Computed values

Within r2SCAN meta-GGA, the Sr-Pd-Ga-Al compound Sr<sub>2</sub>PdGa<sub>3</sub>Al<sub>4</sub> (#115) is found to have an imaginary part of the interband dielectric function at 0.5 eV of 42, an imaginary part of the interband dielectric function at 0.75 eV of 42, an imaginary part of the interband dielectric function at 1 eV of 22, an imaginary part of the interband dielectric function at 1.25 eV of 19, an imaginary part of the interband dielectric function at 1.5 eV of 17 and an imaginary part of the interband dielectric function at 2 eV of 22.
YScHf (Cmcm) was studied in r2SCAN meta-GGA, where its n(Y 4d) per atom summed over filled states equals 2.2, its DOS-weighted average of E − E<sub>F</sub> over occupied Y 4d states equals -0.99 eV, its n(Sc 3d) per atom summed over filled states equals 1.7, its DOS-weighted average of E − E<sub>F</sub> over occupied Sc 3d states equals -1.09 eV, its n(Hf 5d) per atom summed over filled states equals 3.2 and its DOS-weighted average of E − E<sub>F</sub> over occupied Hf 5d states equals -1.33 eV.